Calculated properties

We ran WC on Sc3RuAg2 in P4/mmm (+1% uniaxial strain along [001]) and found that its density of states within about 0.2 eV of the Fermi level is 0.723 states/eV per atom.
We ran SCAN on MgRuSn in Pmmm (on the lattice of MgRuGa) and found that its density of states within about 0.2 eV of the Fermi level is 0.354 states/eV per atom and its mean Fermi velocity is 8.246 10⁵ m/s.
When Hf3NbCN3 in P3m1 (using the Hf3ZrCN3 cell parameters) is calculated with DFT-r2SCAN, the density of states within about 0.2 eV of the Fermi level is 0.227 states/eV per atom.
When B19 TiNi in Pmma is calculated with r2SCAN+SOC, the density of states within about 0.2 eV of the Fermi level is 0.820 states/eV per atom.
When RhSn2 in I4/mcm is calculated with DFT-PBEsol, the density of states within about 0.2 eV of the Fermi level is 0.402 states/eV per atom.
When Hf2Ti2P in P-3m1 is calculated with DFT-HSE06, the density of states within about 0.2 eV of the Fermi level is 0.505 states/eV per atom.
When TaPt2S3Se3 in P3m1 (-2.4% axial strain along [1-100] at fixed cross-section) is calculated with rMS-RPBEl, the density of states within about 0.2 eV of the Fermi level is 0.226 states/eV per atom.
When V2TaIr in P4_2/mmc is calculated with DFT-r2SCAN, the density of states within about 0.2 eV of the Fermi level is 0.622 states/eV per atom.
We ran WC on Cu5Al in F-43m and found that its density of states within about 0.2 eV of the Fermi level is 0.435 states/eV per atom.
We ran DFT-HSE06 on BeZn2 in I4/mmm and found that its density of states within about 0.2 eV of the Fermi level is 0.213 states/eV per atom.
We ran DFT-r2SCAN on LiNi4Sb in F-43m and found that its density of states within about 0.2 eV of the Fermi level is 0.843 states/eV per atom.
When TiReS3Se in P3m1 is calculated with r2SCAN+D3(BJ), the density of states within about 0.2 eV of the Fermi level is 0.517 states/eV per atom, the spin polarisation near the Fermi level is 63.20 % and the largest spin moment on one atom is 0.455 μB.
We ran DFT-PBEsol on HfTaNi4Si4 in Cmmm (under an applied pressure of 10 GPa) and found that its density of states within about 0.2 eV of the Fermi level is 0.541 states/eV per atom.
We ran DFT-r2SCAN on WRh4 in I4/m and found that its density of states within about 0.2 eV of the Fermi level is 1.143 states/eV per atom.
When GeSi6C in P3m1 ((0001) biaxial strain, ε = +0.5%) is calculated with DFT-HSE06, the density of states within about 0.2 eV of the Fermi level is 0.028 states/eV per atom, the energy relative to the unstrained cell is 0.652 meV/atom and the mean in-plane stress, positive in tension is 1.161 GPa.
We ran HSE12s on C40 TaGe2 and found that its density of states within about 0.2 eV of the Fermi level is 0.314 states/eV per atom.
When TiGe2 in I4/mmm is calculated with DFT-PBEsol, the density of states within about 0.2 eV of the Fermi level is 0.921 states/eV per atom and the mean Fermi velocity is 4.234 10⁵ m/s.
We ran DFT-HSE06 on Sc2CAs in P63/mmc and found that its density of states within about 0.2 eV of the Fermi level is 0.197 states/eV per atom.
We ran vdW-DF3-opt2 on W2TiSe4Te2 in P3m1 and found that its density of states within about 0.2 eV of the Fermi level is 0.478 states/eV per atom.
When Ru5Cu in P-62m is calculated with r2SCAN+SOC, the density of states within about 0.2 eV of the Fermi level is 0.840 states/eV per atom.
We ran DFT-PBEsol on PtAuSn4 in P4/mmm and found that its density of states within about 0.2 eV of the Fermi level is 0.448 states/eV per atom, its shear modulus (Hill average) is 12.68 GPa, its Young's modulus (Hill average) is 36.36 GPa, its elastic constant C11 is 108.5 GPa, its elastic constant C12 is 91.08 GPa and its elastic constant C13 is 73.37 GPa.
When CaLaPdZn2 in Imm2 ((100) biaxial strain, ε = +2.4%) is calculated with DFT-HSE06, the density of states within about 0.2 eV of the Fermi level is 0.632 states/eV per atom, the energy relative to the unstrained cell is 6.662 meV/atom and the mean in-plane stress, positive in tension is 1.786 GPa.
When Pd3Ge in Pm-3m is calculated with mTASK, the density of states within about 0.2 eV of the Fermi level is 0.264 states/eV per atom and the mean Fermi velocity is 2.402 10⁵ m/s.
When Au2CuSn in R3m ((10-10) in-plane biaxial strain of -1.5%, no out-of-plane cell relaxation) is calculated with DFT-PBEsol, the density of states within about 0.2 eV of the Fermi level is 0.342 states/eV per atom, the mean Fermi velocity is 9.818 10⁵ m/s, the energy relative to the unstrained cell is 6.436 meV/atom and the mean in-plane stress, positive in tension is -3.786 GPa.